| Compound | Space group | Functional | Remark | Mixing enthalpy with respect to Cmmm SnPtO4 and Cmmm GePtO4 [meV atom⁻¹] |
|---|---|---|---|---|
| orthorhombic SnGePt2O8 | Immm | r2SCAN+rVV10 | doubtful: the cell and its end members may not have kept one structure | 14.58 |